{"formula": "Ba2YTaS6", "sg": "R-3m, rhombohedral", "xc": "r²SCAN+rVV10", "electrons per atom (filled shells, Ba 5p)": 6.0, "band centre from the valence band top (filled shells, Ba 5p) [eV]": -12.94, "electrons per atom (filled shells, Y 4d)": 2.0, "electrons per atom (filled shells, Ta 5d)": 3.5, "electrons per atom (filled shells, S 3p)": 4.9, "band centre from the valence band top (filled shells, S 3p) [eV]": -2.29}
{"formula": "Mg6RhAu2", "sg": "P-3m1, trigonal", "xc": "r²SCAN", "electrons per atom (filled shells, Rh 4d)": 9.0, "band centre from the Fermi level (filled shells, Rh 4d) [eV]": -1.93, "electrons per atom (filled shells, Au 5d)": 9.8, "band centre from the Fermi level (filled shells, Au 5d) [eV]": -5.27}
{"formula": "Ba8Sb5Te", "sg": "I-4, tetragonal", "xc": "r²SCAN+rVV10", "electrons per atom (filled shells, Te 5s)": 1.9, "band centre from the Fermi level (filled shells, Te 5s) [eV]": -10.34, "electrons per atom (filled shells, Te 5p)": 5.4, "band centre from the Fermi level (filled shells, Te 5p) [eV]": -2.16}
{"formula": "MnCoRhZn", "sg": "F-43m, cubic", "xc": "r²SCAN", "electrons per atom (filled shells, Zn 3d)": 10, "band centre from the Fermi level (filled shells, Zn 3d) [eV]": -6.98}
{"formula": "Y6Fe2Sb", "sg": "Immm, orthorhombic", "xc": "r²SCAN", "electrons per atom (filled shells, Sb 5p)": 3.8, "band centre from the Fermi level (filled shells, Sb 5p) [eV]": -3.26}
{"formula": "La3IrO7", "sg": "Cmcm, orthorhombic", "xc": "r²SCAN", "electrons per atom (filled shells, La 5d)": 1.1, "band centre from the valence band top (filled shells, La 5d) [eV]": -3.34, "electrons per atom (filled shells, La 4f)": 0.2, "band centre from the valence band top (filled shells, La 4f) [eV]": -2.35, "electrons per atom (filled shells, Ir 5d)": 6.3, "band centre from the valence band top (filled shells, Ir 5d) [eV]": -4.33}
{"formula": "Ca3Ge3Si", "sg": "C2/m", "xc": "r²SCAN", "electrons per atom (filled shells, Ge 4s)": 1.6, "band centre from the Fermi level (filled shells, Ge 4s) [eV]": -8.61, "electrons per atom (filled shells, Ge 4p)": 3.4, "band centre from the Fermi level (filled shells, Ge 4p) [eV]": -2.86, "electrons per atom (filled shells, Si 3p)": 3.0, "band centre from the Fermi level (filled shells, Si 3p) [eV]": -4.02}
{"formula": "RbFe2Te3", "sg": "Cmcm", "xc": "r²SCAN+rVV10", "electrons per atom (filled shells, Te 5p)": 4.7, "band centre from the valence band top (filled shells, Te 5p) [eV]": -2.38}